Computed values

When one W adatom on strained Ir(111) (εxx = εyy = +3%) is calculated with DFT-PBEsol (remark: not checked against measurements), the adatom migration barrier for hopping in the most favorable direction is 0.702 eV. When an individual Si atom on the (0001) surface of Mg is calculated with RPBE (remark: the same calculation in r2SCAN+rVV10 missed its lab check on barriers), the adatom migration barrier for hopping in the most favorable direction is 0.145 eV and the Ea for exchange with a surface atom is 0.253 eV. We ran rev-vdW-DF2 on a single Hf adatom on bare TaC(100) (remark: the same calculation in r2SCAN+rVV10 missed its lab check on barriers) and found that its adatom migration barrier for hopping in the most favorable direction is 0.118 eV. When an individual Si atom on the (211) surface of W is calculated with r²SCAN+rVV10 (remark: this method missed its lab check on barriers; the program warned about an electronic state; the slab's magnetism may be an artefact), the adatom migration barrier for hopping in the most favorable direction is 0.649 eV, the hopping diffusion barrier E_hop along the next-easiest direction after the easiest is 1.862 eV and the Ea for exchange with a surface atom is 2.464 eV. We ran r²SCAN+rVV10 on a single Co adatom on monolayer 1T-PtS2 (remark: this method missed its lab check on barriers; may depend on the cell and k-mesh; assumes that the spin changes freely along the path) and found that its adatom migration barrier for hopping in the most favorable direction is 0.211 eV. We ran RPBE on Al/Rh(111) (single adatom, 3% biaxial compression) (remark: not checked against measurements) and found that its adatom migration barrier for hopping in the most favorable direction is 0.148 eV. We ran RPBE on a single Co adatom on Cu(111) under 3% of biaxial compression (remark: not checked against measurements) and found that its adatom migration barrier for hopping in the most favorable direction is 0.022 eV. We ran rev-vdW-DF2 on Re/α-quartz SiO2(0001) (single adatom, bare siloxane-terminated surface) (remark: the same calculation in r2SCAN+rVV10 missed its lab check on barriers; the search for paths was incomplete; the adatom is metastable, as it's lower once it enters or rearranges the surface; a saddle lies slightly off the traced path) and found that its adatom migration barrier for hopping in the most favorable direction is 0.026 eV. We ran RPBE on one Ag adatom on strained Ta(110) (εxx = εyy = +3%) (remark: not checked against measurements) and found that its adatom migration barrier for hopping in the most favorable direction is 0.244 eV. When an individual Na atom on the (110) surface of Mo is calculated with RPBE (remark: the same calculation in r2SCAN+rVV10 missed its lab check on barriers), the adatom migration barrier for hopping in the most favorable direction is 0.038 eV. When a single Co adatom on monolayer h-BN under 1.5% of biaxial tension is calculated with r²SCAN+rVV10 (remark: this method missed its lab check on barriers), the adatom migration barrier for hopping in the most favorable direction is 0.144 eV. When a single Rh adatom on Si(100)-(2×1):H (1 H per Si dimer atom) is calculated with HSE06//r²SCAN+rVV10 (remark: the same calculation in r2SCAN+rVV10 missed its lab check on barriers; the adatom is metastable, as it's lower once it enters or rearranges the surface; it may sink or react before it hops; it lies within the top layers, so is no ordinary adatom), the adatom migration barrier for hopping in the most favorable direction is 0.567 eV and the hopping diffusion barrier E_hop along the next-easiest direction after the easiest is 1.108 eV.